DFT results

- Sc4CSeS2 (Cmmm, no. 65): BEEF-vdW density of states within about 0.4 eV of the Fermi energy 0.345 states/eV per atom
- La3Te4 (I-43d, no. 220), +2% strain along the [110] axis, no transverse cell relaxation: PBEsol density of states within about 0.4 eV of the Fermi energy 0.757 states/eV per atom, strain energy 3.591 meV per atom, σ (uniaxial, tension positive) 1.755 GPa
- Au6In5 (C2/m, no. 12), -4.5% strain along the [100] axis, no transverse cell relaxation: BLYP density of states within about 0.4 eV of the Fermi energy 0.325 states/eV per atom
- SrCaMgAl7 (P-4m2, no. 115): r2SCAN density of states within about 0.4 eV of the Fermi energy 0.238 states/eV per atom
- Ti6O (P-31c), -1% biaxial strain in the (0001) plane: PBEsol density of states within about 0.4 eV of the Fermi energy 0.820 states/eV per atom, strain energy 2.791 meV per atom, average in-plane stress (tensile positive) -2.921 GPa
- ScCoGeC (Pmc21, no. 26): HSE06 density of states within about 0.4 eV of the Fermi energy 0.364 states/eV per atom
- Pt2GeSn (Pmmn): HSE12 density of states within about 0.4 eV of the Fermi energy 0.299 states/eV per atom
- CrAg2 (I4/mmm, no. 139): r2SCAN density of states within about 0.4 eV of the Fermi energy 0.337 states/eV per atom, largest single-site spin moment (m_max) 3.862 Bohr magnetons
- Hf3NbAl12 (Im-3m, no. 229): PBEsol density of states within about 0.4 eV of the Fermi energy 0.499 states/eV per atom
- Si5S6 (C2/m, no. 12), -0.8% axial strain in the [100] direction: r2SCAN density of states within about 0.4 eV of the Fermi energy 0.277 states/eV per atom, strain energy 0.240 meV per atom, σ (uniaxial, tension positive) -0.435 GPa
- USbBi (P4/nmm): HSE06 density of states within about 0.4 eV of the Fermi energy 0.340 states/eV per atom, largest single-site spin moment (m_max) 2.084 Bohr magnetons
- Ti2Si3 (P-4c2, no. 116): r2SCAN density of states within about 0.4 eV of the Fermi energy 0.684 states/eV per atom
- Fe8Rh3Pt2Ni3 (Amm2, no. 38): PBEsol density of states within about 0.4 eV of the Fermi energy 1.075 states/eV per atom, spin polarisation of the electronic states near the Fermi level -9.53 %, largest single-site spin moment (m_max) 2.722 Bohr magnetons
- Sc3In3SnSe8 (R-3m, no. 166), under 2 GPa: r2SCAN density of states within about 0.4 eV of the Fermi energy 0.195 states/eV per atom
- CrTe3Se8 (P-3m1): r2SCAN+rVV10 density of states within about 0.4 eV of the Fermi energy 0.360 states/eV per atom, spin polarisation of the electronic states near the Fermi level 39.92 %, largest single-site spin moment (m_max) 2.962 Bohr magnetons
- Y2AsSb (P63/mmc, no. 194): r2SCAN density of states within about 0.4 eV of the Fermi energy 0.158 states/eV per atom
- TiNiPt2AlGa (Pmm2, no. 25), Pmm2 ordering, 50% unlike pairs: r2SCAN density of states within about 0.4 eV of the Fermi energy 0.620 states/eV per atom, total energy with respect to the Pmm2 configuration with 0% unlike-atom pairs -5.517 meV per atom
- Sr3Ru2O7 (I4/mmm), +1% biaxial strain in the (110) plane: r2SCAN+D3(BJ) density of states within about 0.4 eV of the Fermi energy 0.265 states/eV per atom, spin polarisation of the electronic states near the Fermi level -82.71 %, largest single-site spin moment (m_max) 1.255 Bohr magnetons
- Ti6N6TeS2 (P-31m, no. 162): PBEsol density of states within about 0.4 eV of the Fermi energy 0.177 states/eV per atom, G_Hill 68.64 GPa, Young's modulus (Voigt–Reuss–Hill average) 180.6 GPa, C11 266.5 GPa, C12 155.7 GPa, C13 97.87 GPa
- SrTi2O4 (Cmcm, no. 63): MS2 density of states within about 0.4 eV of the Fermi energy 0.393 states/eV per atom
- Ba2Nb5O9 (P4/mmm, no. 123), +3% biaxial strain in (001), no Poisson relaxation: HSE06 density of states within about 0.4 eV of the Fermi energy 0.124 states/eV per atom, strain energy 34.98 meV per atom, average in-plane stress (tensile positive) 13.06 GPa
- PdPtCu4Zn6 (I4/mmm, no. 139): PBEsol density of states within about 0.4 eV of the Fermi energy 0.301 states/eV per atom
- Cr8Co6PdPt (P2/m, no. 10), at the lattice parameters of Ti8Co6PdPt: r2SCAN density of states within about 0.4 eV of the Fermi energy 1.110 states/eV per atom, spin polarisation of the electronic states near the Fermi level 67.50 %, G_Hill 56.35 GPa, Young's modulus (Voigt–Reuss–Hill average) 139.6 GPa, largest single-site spin moment (m_max) 2.759 Bohr magnetons, polycrystalline Poisson's ratio ν (Hill average) 0.238
- Fe3Co4Ni5 (P4/mmm, no. 123): vdW-DF2 density of states within about 0.4 eV of the Fermi energy 0.858 states/eV per atom, spin polarisation of the electronic states near the Fermi level -53.36 %, largest single-site spin moment (m_max) 2.858 Bohr magnetons